hexagonal vanadium aluminum carbide in #194, B trapped at a vacancy of C
functional: PBEsol on rescaled r2SCAN geometries
remark: not checked against measurements
log₁₀ cv for 50% B trapping at 100 °C (cv in vacancies per host atom): -48.7
log₁₀ cv for 50% B trapping at 400 °C (cv in vacancies per host atom): -26.8
log₁₀ cv for 50% B trapping at 800 °C (cv in vacancies per host atom): -16.7